RPBE//rev-vdW-DF2 gives the surface reaction CH3CNHC_ads → CH3CNC_ads + H_ads on single-crystal Ru(10-15) an E_TS − E_IS, with the adsorbed reactant as initial state of 1.27 eV.
optB88-vdW//rev-vdW-DF2 gives the surface reaction IrO(CH2CHCH2)_ads → Ir(CH2CHCH2)_ads + O_ads on single-crystal Ir(111) (remark: the same calculation in rev-vdW-DF2 missed its lab check) an E_TS − E_IS, with the adsorbed reactant as initial state of 0.42 eV.
optB88-vdW//rev-vdW-DF2 gives the decomposition of surface-bound MoO2I2 to surface-bound MoO2I and I on Mo(110) with 8.9 coadsorbed C atoms per nm² (lateral cell area: 1.12 nm²) (remark: the same calculation in rev-vdW-DF2 missed its lab check on clean surfaces' barriers; the surface itself rearranges; the layer rearranges into a higher form than its reference, and a lower one may exist; it may split as it lands; the layer has a lower arrangement that the search missed; may include a further rebuilding of the surface; the top lies below the separated reactants or products) an E_TS − E_IS, with the adsorbed reactant as initial state of 0.14 eV.
r2SCAN+rVV10//rev-vdW-DF2 gives the surface reaction C2H4_ads → CH2CH_ads + H_ads on single-crystal Rh(211) (remark: the same calculation in rev-vdW-DF2 missed its lab check; the slab's lower magnetic state isn't used) an E_TS − E_IS, with the adsorbed reactant as initial state of 0.44 eV and a transition-state level on the energy profile, with the gas-phase reactant as zero of -1.43 eV.
RPBE//rev-vdW-DF2 predicts that the reaction Cu(acac)2* → Cu(acac)* + acac* on Al-terminated θ-CuAl2(001) precovered with 3.8 CH3 per nm² (1.83 nm² cell, acac: acetylacetonate) (remark: the surface itself rearranges; it may split as it lands; the barrier may be far too high, as the path may not begin at the reactant's lowest pose; the layer rearranges into a higher form than its reference, and a lower one may exist; the search may have missed a lower arrangement of the layer; an earlier saddle may be higher) has an E_TS − E_IS, with the adsorbed reactant as initial state of 0.49 eV.
rev-vdW-DF2 predicts that ligand dissociation over Al-terminated Al3Ti(110) (*Ti(CH3CH(CH3)O) → *Ti + *CH3CH(CH3)O) (remark: this method missed its lab check; the program warned about an electronic state) has an E_TS − E_IS, with the adsorbed reactant as initial state of 0.97 eV.
r2SCAN+rVV10//rev-vdW-DF2 predicts that the reaction cyclo[CH(SiH)CHCHCHCH]* → (Cp)* + SiH* on Si-terminated NbSi2(10-12) (remark: the same calculation in rev-vdW-DF2 missed its lab check) has an E_TS − E_IS, with the adsorbed reactant as initial state of 0.50 eV.
r2SCAN+rVV10//rev-vdW-DF2 predicts that the surface dissociation step SiF2* + * → SiF* + F* on Co/Si-terminated CoSi(100) (remark: the same calculation in rev-vdW-DF2 missed its lab check; the slab's lower magnetic state isn't used) has an E_TS − E_IS, with the adsorbed reactant as initial state of 0.64 eV and a transition-state level on the energy profile, with the gas-phase reactant as zero of -1.90 eV.